{"formula": "Cl4 Pb1 Sn1", "sg": "R-3m, #166", "case": "-1.2% (11-20) biaxial strain", "xc": "PBE0@PBE", "computed bandgap [eV]": 4.61}